Calculated properties

Task: estimate the r2SCAN ΔSCF on r2SCAN+rVV10 geometries result for a surface Ru atom (bonded to 9 Ru, and to C of the adsorbate; level with the adsorbate-free surface's top heavy atom) beside intact adsorbed (benzene)(1,3-cyclohexadiene)ruthenium on clean Ru(0001) surface (surface coverage 0.99 nm⁻²) (remark: its lab check passed, but had no case like this; partly dissociated, with a bond stretched by over 18%; at best metastable, as a reacted form is lower).
Answer: binding energy of the Ru 3d5/2 photoemission line (zero at the Fermi level, calibrated using one measured line) 279.67 eV, Ru 3d5/2 chemical shift referenced to the substrate's own Ru 3d5/2 line -0.32 eV, Ru 3d5/2 XPS shift due to initial-state effects, measured from the substrate's own peak -0.28 eV and core-hole screening contribution to the Ru 3d5/2 BE shift relative to the substrate signal -0.04 eV